amorphous In-Ga oxide (In:Ga = 2:1), In atom (bonded to 6 O at 2.01 to 2.32 Å), defect-free, quenched sample 6
functional: r2SCAN meta-GGA
remark: such values missed their lab check, which had only other elements; a learned potential made the glass
QCC C_Q for In-115: -368 MHz
η (EFG): 0.45

non-crystalline In-Zn oxide of metal composition In:Zn = 5:1, In atom (bonded to 5 O at 2.07 to 2.28 Å), defect-free, quenched sample 7
functional: r2SCAN meta-GGA
remark: such values missed their lab check, which had only other elements; a learned potential made the glass
QCC C_Q for In-115: -266 MHz
η (EFG): 0.65

amorphous In-Ga oxide (In:Ga = 1:2), In atom (bonded to 5 O; 3.97 Å from the defect) at interstitial H (charge +1; as a hydroxyl; nearest metals Ga at 2.6 Å, Ga at 2.6 Å, Ga at 2.7 Å, Ga at 3.1 Å and In at 3.3 Å)
functional: HSE06 on r2SCAN geometries
remark: such values missed their lab check, which had only other elements; a learned potential made the glass; includes a lasting rearrangement of the glass
QCC C_Q for In-115: 208 MHz